Calculated properties

Calculations on tetragonal TeSe (I4/mmm) with r²SCAN+rVV10 yield a mean Bader basin volume (Te) of 28.1 Å³ and a mean Bader basin volume (Se) of 26.4 Å³.
With DFT (r2SCAN), we obtain for TbTiGe (I4/mmm) a mean Bader basin volume (Tb) of 19.3 Å³, a mean Bader basin volume (Ti) of 14.9 Å³ and a mean Bader basin volume (Ge) of 29.5 Å³.
Calculations on rhombohedral Sr₂LaZn₉ (R3̄m) with DFT (r2SCAN) yield a mean Bader basin volume (Sr) of 19.0 Å³, a mean Bader basin volume (La) of 24.0 Å³ and a mean Bader basin volume (Zn) of 19.7 Å³.
With DFT (r2SCAN), we obtain for orthorhombic LaMgAl (Imma) a mean Bader basin volume (La) of 26.9 Å³, a mean Bader basin volume (Mg) of 10.6 Å³ and a mean Bader basin volume (Al) of 35.3 Å³.